DFT results

PBEsol on HSE06 geometries gives the Tc_{Al} defect in wurtzite aluminium nitride in P6_3mc, hexagonal (charge -2, spin 2, about Cs symmetry, nucleus: N with 4 Al at 1.87 to 1.91 Å, 3.4 Å from the atom with the most spin, mean of 2 alike) an isotropic ¹⁴N hyperfine coupling a of 2.94 MHz, an axial ¹⁴N hyperfine coupling b (A∥ = a + 2b) of 0.37 MHz, a quadrupole coupling eQVzz/h of ¹⁴N of -0.08 MHz and a net spin on the atom (in its Voronoi cell) of 0.035 electrons.